Computed values

[the relaxation of a second structure type (r2SCAN)] InNaSe2 [R-3m]: DFT Eg(chalcopyrite) − Eg(original phase) = 0.47 eV, ΔV/V0 (original phase → chalcopyrite) = 26.2 %